formula	symmetry	case	method	remark	result
amorphous HfO₂ surface with F at an areal density of 6.7 atoms/nm²	-	surface O atom (bonded to 3 Hf, and to Al of the adsorbate; 3.1 Å below the adsorbate-free surface's top heavy atom) beside intact adsorbed AlMe3, surface coverage 0.84 nm⁻²	HSE06 ΔSCF on r2SCAN+rVV10 geometries	its lab check passed, but had no case like this; one small patch, and a learned potential made the glass; the surface is metastable, as it has a lower form	binding energy E_b of the oxygen 1s level with respect to the vacuum level of the surface without adsorbates (calibrated to one measured line) 536.56 eV; ΔBE(O 1s) vs. the substrate peak 0.93 eV
elementary step CO₂* → CO* + O* on O-covered Rh(211) with 7.5 preadsorbed O atoms per nm²	-	slab cell with a surface area of 1.07 nm²	RPBE//rev-vdW-DF2	the barrier may be too high, as the path starts above the reactants' lowest state; the layer rearranges into a higher form than its reference, and a lower one may exist; it binds differently on the clean surface	E_TS(covered) − E_TS(clean), both relative to the gas phase 0.86 eV
HfB2	P6/mmm	Ca on Hf's site	RPBE on r2SCAN geometries	not checked against measurements; may not be converged with the cell's size	defect formation energy of dissolved Ca, chemical potentials fixed by bulk Ca and bulk Hf 2.54 eV
amorphous Ga-Zn oxide (Ga:Zn = 1:1)	-	Zn atom (bonded to 4 O at 1.92 to 2.05 Å), defect-free, quenched sample 6	HSE06 on r2SCAN geometries	such values missed their lab check; a learned potential made the glass	QCC C_Q for Zn-67 14.2 MHz